r²SCAN run on AgZnF6 [P-31c, trigonal] finished: modulus of rigidity (G) = 25.7 GPa, Young's modulus E = 64.3 GPa, Poisson's ratio = 0.25, calculated density = 4.79 g cm⁻³, bulk modulus of elasticity = 41.4 GPa, universal anisotropy index (5G_V/GR + KV/KR − 6) = 0.90
r²SCAN run on Ti3NbIn2C2 [P3m1, trigonal] finished: modulus of rigidity (G) = 106 GPa, Young's modulus E = 257 GPa, Poisson's ratio = 0.21, calculated density = 6.71 g cm⁻³, bulk modulus of elasticity = 147 GPa, universal anisotropy index (5G_V/GR + KV/KR − 6) = 0.03
r²SCAN run on PbBiCu4FeS6 [Pmc21, orthorhombic] finished: modulus of rigidity (G) = 28.1 GPa, Young's modulus E = 74.1 GPa, Poisson's ratio = 0.32, calculated density = 6.09 g cm⁻³, bulk modulus of elasticity = 67.5 GPa, universal anisotropy index (5G_V/GR + KV/KR − 6) = 0.41; vs experimental value: density 6.06 g/cm³ (miharaite)
r²SCAN run on Ba3MgAg3 [C2/m, monoclinic] finished: modulus of rigidity (G) = 9.9 GPa, Young's modulus E = 26.0 GPa, Poisson's ratio = 0.31, calculated density = 5.24 g cm⁻³, bulk modulus of elasticity = 22.3 GPa, universal anisotropy index (5G_V/GR + KV/KR − 6) = 1.1
r2SCAN+U run on Ca2NiO4 [I4/mmm, tetragonal] finished: modulus of rigidity (G) = 75.1 GPa, Young's modulus E = 190 GPa, Poisson's ratio = 0.27, calculated density = 4.20 g cm⁻³, bulk modulus of elasticity = 135 GPa, universal anisotropy index (5G_V/GR + KV/KR − 6) = 0.13
r²SCAN run on Ta4In [C2/m, monoclinic] finished: modulus of rigidity (G) = 60.7 GPa, Young's modulus E = 163 GPa, Poisson's ratio = 0.35, calculated density = 14.9 g cm⁻³, bulk modulus of elasticity = 176 GPa, universal anisotropy index (5G_V/GR + KV/KR − 6) = 1.5
r²SCAN run on Ti6C2ON3 [C2/m, monoclinic] finished: modulus of rigidity (G) = 193 GPa, Young's modulus E = 466 GPa, Poisson's ratio = 0.21, calculated density = 5.23 g cm⁻³, bulk modulus of elasticity = 266 GPa, universal anisotropy index (5G_V/GR + KV/KR − 6) = 0.01
r²SCAN run on Y2Pt4GeSi3 [P-4m2] finished: modulus of rigidity (G) = 41.7 GPa, Young's modulus E = 115 GPa, Poisson's ratio = 0.38, calculated density = 10.6 g cm⁻³, bulk modulus of elasticity = 161 GPa, universal anisotropy index (5G_V/GR + KV/KR − 6) = 2.0
r²SCAN run on CoSn2 [C2/m, monoclinic] finished: modulus of rigidity (G) = 30.9 GPa, Young's modulus E = 79.0 GPa, Poisson's ratio = 0.28, calculated density = 8.04 g cm⁻³, bulk modulus of elasticity = 54.9 GPa, universal anisotropy index (5G_V/GR + KV/KR − 6) = 2.5
r²SCAN run on Ti3AgC [Pm-3m, cubic] finished: modulus of rigidity (G) = 115 GPa, Young's modulus E = 280 GPa, Poisson's ratio = 0.22, calculated density = 5.97 g cm⁻³, bulk modulus of elasticity = 165 GPa, universal anisotropy index (5G_V/GR + KV/KR − 6) = 0.13
r²SCAN run on Mn2Fe [I4/mmm, tetragonal] finished: modulus of rigidity (G) = 40.9 GPa, Young's modulus E = 108 GPa, Poisson's ratio = 0.32, calculated density = 7.06 g cm⁻³, bulk modulus of elasticity = 98.2 GPa, universal anisotropy index (5G_V/GR + KV/KR − 6) = 26
r2SCAN+rVV10 run on BiSn3S6 [P21/m, monoclinic] finished: modulus of rigidity (G) = 16.3 GPa, Young's modulus E = 42.2 GPa, Poisson's ratio = 0.30, calculated density = 5.14 g cm⁻³, bulk modulus of elasticity = 31.5 GPa, universal anisotropy index (5G_V/GR + KV/KR − 6) = 3.0
r²SCAN run on HoTl [Pm-3m] finished: modulus of rigidity (G) = 19.5 GPa, Young's modulus E = 53.1 GPa, Poisson's ratio = 0.36, calculated density = 11.6 g cm⁻³, bulk modulus of elasticity = 62.7 GPa, universal anisotropy index (5G_V/GR + KV/KR − 6) = 3.2
r²SCAN run on MgCoP [Pnma, orthorhombic] finished: modulus of rigidity (G) = 82.2 GPa, Young's modulus E = 204 GPa, Poisson's ratio = 0.24, calculated density = 4.87 g cm⁻³, bulk modulus of elasticity = 132 GPa, universal anisotropy index (5G_V/GR + KV/KR − 6) = 0.18
r²SCAN run on HfNi9Ge2 [P4/mmm, tetragonal] finished: modulus of rigidity (G) = 91.5 GPa, Young's modulus E = 239 GPa, Poisson's ratio = 0.31, calculated density = 10.2 g cm⁻³, bulk modulus of elasticity = 208 GPa, universal anisotropy index (5G_V/GR + KV/KR − 6) = 0.55
r²SCAN run on Y8RuZn2 [C2/m, monoclinic] finished: modulus of rigidity (G) = 22.2 GPa, Young's modulus E = 58.7 GPa, Poisson's ratio = 0.32, calculated density = 5.36 g cm⁻³, bulk modulus of elasticity = 54.7 GPa, universal anisotropy index (5G_V/GR + KV/KR − 6) = 1.9